Calculated properties

With DFT (r2SCAN), we obtain for an H atom (neighbours Zn at 1.63 Å (which has 3 O), Zn at 1.84 Å (4 O); nearest O at 2.54 and 2.68 Å) at interstitial H (charge -1; as H on metal; nearest metals Zn at 1.6 Å, Zn at 1.8 Å, Zn at 2.3 Å, Zn at 3.1 Å and In at 3.3 Å) in amorphous In-Zn oxide (In:Zn = 1:2) (remark: such values missed their lab check, which had only other elements; a learned potential made the glass; usually not the lowest form at this charge; includes a lasting rearrangement of the glass) a ²H QCC (C_Q) of 0.052 MHz and a η (EFG) of 0.34. With HSE06 on r2SCAN geometries, we obtain for an H atom (neighbours In at 1.86 Å (which has 5 O), In at 2.21 Å (4 O); nearest O at 2.59 and 2.79 Å) at an O vacancy holding one H (charge +1; as H on metal; the missing O was bonded to 4 In; nearest metals In at 2.1 Å, In at 2.2 Å, In at 2.8 Å, Zn at 3.2 Å and In at 3.2 Å) in a-In-Zn-O (cation ratio In:Zn = 1:1) (remark: such values missed their lab check, which had only other elements; a learned potential made the glass; includes a lasting rearrangement of the glass) a ²H QCC (C_Q) of 0.036 MHz and a η (EFG) of 0.50. With HSE06 on r2SCAN geometries, we obtain for an H atom (neighbours Zn at 1.55 Å (which has 2 O); nearest O at 2.62 and 2.65 Å) at interstitial H (charge -1; as H on metal; nearest metals Zn at 1.6 Å, Ga at 2.4 Å, Ga at 2.6 Å, Zn at 3.3 Å and Zn at 3.4 Å) in a-InGaZnO4 cooled at a rate of 270 × 10¹² K/s (remark: such values missed their lab check, which had only other elements; a learned potential made the glass; usually not the lowest form at this charge; includes a lasting rearrangement of the glass) a ²H QCC (C_Q) of 0.068 MHz and a η (EFG) of 0.11. With HSE06 on r2SCAN geometries, we obtain for an H atom (of a hydroxyl; nearest O at 0.995 and 1.64 Å; its O has Zn at 2.06 Å (which has 5 O), Zn at 2.12 Å (5 O), In at 2.20 Å (5 O)) at interstitial H (charge -1; as a hydroxyl; nearest metals In at 2.5 Å, In at 2.6 Å, Zn at 2.6 Å, Zn at 2.8 Å and In at 2.9 Å) in a-In–Ga–Zn–O with cation ratio In:Ga:Zn = 1:1:2 (remark: such values missed their lab check, which had only other elements; a learned potential made the glass; metals trap two of the electrons, and in HSE06 such forms are almost never as stable as charge +1) a ²H QCC (C_Q) of 0.200 MHz and a η (EFG) of 0.06. With HSE06 on r2SCAN geometries, we obtain for an H atom (of a hydroxyl; nearest O at 0.975 and 2.01 Å; its O has Ga at 1.90 Å (which has 4 O), In at 2.26 Å (5 O)) at interstitial H (charge -1; as a hydroxyl; nearest metals Ga at 2.3 Å, Ga at 2.8 Å, In at 2.9 Å, Zn at 2.9 Å and In at 3.3 Å) in a-In–Ga–Zn–O with cation ratio In:Ga:Zn = 2:2:1 (remark: such values missed their lab check, which had only other elements; a learned potential made the glass; metals trap two of the electrons, and in HSE06 such forms are almost never as stable as charge +1; includes a lasting rearrangement of the glass) a ²H QCC (C_Q) of 0.273 MHz and a η (EFG) of 0.10. Calculations on an H atom (of a hydroxyl; nearest O at 0.985 and 1.70 Å; its O has Ga at 1.91 Å (which has 5 O), Ga at 2.03 Å (5 O), In at 2.63 Å (7 O)) at interstitial H (charge -1; as a hydroxyl; nearest metals Ga at 2.5 Å, Ga at 2.5 Å, Ga at 2.5 Å, In at 2.5 Å and Ga at 3.1 Å) in a-In-Ga-O (cation ratio In:Ga = 1:1) with HSE06 on r2SCAN geometries (remark: such values missed their lab check, which had only other elements; a learned potential made the glass; metals trap two of the electrons, and in HSE06 such forms are almost never as stable as charge +1; includes a lasting rearrangement of the glass) yield a ²H QCC (C_Q) of 0.227 MHz and a η (EFG) of 0.07. Calculations on an H atom (of a hydroxyl; nearest O at 0.992 and 1.65 Å; its O has In at 2.13 Å (which has 6 O), In at 2.15 Å (4 O), In at 2.31 Å (5 O)) at interstitial H (charge -1; as a hydroxyl; nearest metals Ga at 2.4 Å, In at 2.4 Å, In at 2.7 Å, Ga at 2.9 Å and In at 2.9 Å) in a-In–Ga–Zn–O with cation ratio In:Ga:Zn = 5:1:3 with HSE06 on r2SCAN geometries (remark: such values missed their lab check, which had only other elements; a learned potential made the glass; the structure isn't a minimum in HSE06; metals trap two of the electrons, and in HSE06 such forms are almost never as stable as charge +1; includes a lasting rearrangement of the glass) yield a ²H QCC (C_Q) of 0.209 MHz and a η (EFG) of 0.10. With LAK on r2SCAN geometries, we obtain for an H atom (neighbours Ga at 1.58 Å (which has 3 O), In at 2.41 Å (5 O); nearest O at 2.64 and 2.73 Å) at an O vacancy holding one H (charge +1; as H on metal; the missing O was bonded to 1 In, 1 Ga and 1 Zn; nearest metals Ga at 2.0 Å, Zn at 2.0 Å, In at 2.2 Å, In at 3.2 Å and In at 3.3 Å) in amorphous In-Ga-Zn oxide (In:Ga:Zn = 4:2:3) (remark: such values missed their lab check, which had only other elements; a learned potential made the glass; includes a lasting rearrangement of the glass) a ²H QCC (C_Q) of 0.075 MHz and a η (EFG) of 0.08. Calculations on an H atom (of a hydroxyl; nearest O at 0.987 and 1.82 Å; its O has Zn at 1.98 Å (which has 4 O), In at 2.28 Å (5 O)) at interstitial H (charge +1; as a hydroxyl; nearest metals Zn at 2.3 Å, In at 2.7 Å, Zn at 2.7 Å, Zn at 2.8 Å and In at 2.8 Å) in amorphous In-Zn oxide (In:Zn = 1:3) with HSE06 on r2SCAN geometries (remark: such values missed their lab check, which had only other elements; a learned potential made the glass) yield a ²H QCC (C_Q) of 0.234 MHz and a η (EFG) of 0.02. With DFT (r2SCAN), we obtain for an H atom (of a hydroxyl; nearest O at 0.978 and 1.87 Å; its O has Zn at 2.08 Å (which has 4 O), Zn at 2.13 Å (5 O), Zn at 2.16 Å (5 O)) at interstitial H (charge -1; as a hydroxyl; nearest metals Zn at 2.3 Å, Zn at 2.4 Å, Zn at 2.8 Å, Zn at 2.8 Å and In at 2.8 Å) in a-In–Ga–Zn–O with cation ratio In:Ga:Zn = 5:1:6 (remark: such values missed their lab check, which had only other elements; a learned potential made the glass; it may ionize in a larger cell; metals trap two of the electrons, and in HSE06 such forms are almost never as stable as charge +1; includes a lasting rearrangement of the glass) a ²H QCC (C_Q) of 0.256 MHz and a η (EFG) of 0.04. Calculations on an H atom (of a hydroxyl; nearest O at 1.019 and 1.52 Å; its O has Ga at 1.85 Å (which has 4 O), Ga at 1.97 Å (5 O)) at interstitial H (charge -1; as a hydroxyl; nearest metals Ga at 2.5 Å, Ga at 2.5 Å, Ga at 2.7 Å, Ga at 3.0 Å and Ga at 3.1 Å) in amorphous In-Ga oxide (In:Ga = 1:5) with HSE06 on r2SCAN geometries (remark: such values missed their lab check, which had only other elements; a learned potential made the glass; metals trap two of the electrons, and in HSE06 such forms are almost never as stable as charge +1; includes a lasting rearrangement of the glass) yield a ²H QCC (C_Q) of 0.153 MHz and a η (EFG) of 0.16. Calculations on an H atom (neighbours Ga at 1.62 Å (which has 3 O), Zn at 1.99 Å (4 O); nearest O at 2.55 and 2.68 Å) at an O vacancy holding one H (charge +1; as H on metal; the missing O was bonded to 2 Ga and 1 Zn; nearest metals Ga at 1.8 Å, Zn at 1.9 Å, Ga at 2.6 Å, Ga at 2.7 Å and Ga at 3.7 Å) in a-In–Ga–Zn–O with cation ratio In:Ga:Zn = 2:1:1 with DFT (r2SCAN) (remark: such values missed their lab check, which had only other elements; a learned potential made the glass) yield a ²H QCC (C_Q) of 0.057 MHz and a η (EFG) of 0.28.